First-principles data

matlockite-type BaFI (space group P4/nmm), (100) facet, 11.5 Å thin film / GGA-PBEsol / average distance from each atom to its closest neighbor: 2.883 angstrom / geometric slab thickness excluding atomic radii: 9.635 angstrom / shortest interatomic contact: 2.529 angstrom
Th2SiGe (space group Pmc21) / PET-MAD-S 1.6 (machine-learned potential) / formation energy: -0.78 eV/atom
NaAgO2 (space group C2/m), (100) facet, 8.4 Å thin film / MACE-MPA-0 (machine-learned potential) / surface energy per unit area: 0.25 J/m²
GeSiO4 (space group Cmmm), (100) facet, 6.1 Å thin film / r²SCAN / calculated E_g: 4.13 eV
Bi2Sb4Te9, neutral vacancy on the Te sublattice (site 8 of 9) in a sheet, 30-atom supercell / HSE06@PBE / calculated largest eigenvalue gap in the neighborhood of the Fermi level: 0.913 eV / calculated HOMO-LUMO energy gap ΔE_HL: 0.913 eV
FePb2TaO6 (space group Fm-3m), Zr dopant on a Fe site, 1 out of 4 / GGA-PBEsol / net spin magnetization integrated over the cell: 14 Bohr magnetons / highest spin moment of any atom: 3.891 Bohr magnetons
lautite (CuAsS) (space group Pnma), (010) facet, 3.8 Å thin film / r²SCAN / E_vac − E_F: 5.14 eV
Si4Ge3C (space group P-43m) / GGA-PBEsol / near-Fermi-level density of states (DOS, window half-width ≈ 0.4 eV): 0.106 states/eV per atom / formation energy referenced to the F-43m phases of SiGe and SiC: 257.5 meV/atom
Al7InGa2As4Sb6 (space group Pm) / GGA-PBEsol / average electron effective mass: 0.06 m0
MgFeF4 (space group Cmmm) / GGA-PBEsol / Voigt–Reuss–Hill shear modulus: 34.10 GPa / Young's modulus E in the Hill approximation: 92.14 GPa / highest spin moment of any atom: 3.406 Bohr magnetons
TaNb3N4 (space group Cm), C dopant on a N site (next to 6 Nb), 1 out of 12 / r²SCAN / a-axis length: 7.700 angstrom / b lattice parameter: 2.957 angstrom / c lattice constant: 7.703 angstrom / average distance from the dopant site to its 6 nearest neighbors: 2.229 angstrom / ΔV_atom/V_atom: 0.385 %
Y9ScIn2N12 (space group C2/m) / GGA-PBE / harmonic mean of the directional hole effective masses: 0.579 m0 / formation energy referenced to the R-3m phases of Y3ScN4 and Y3InN4: 6.980 meV/atom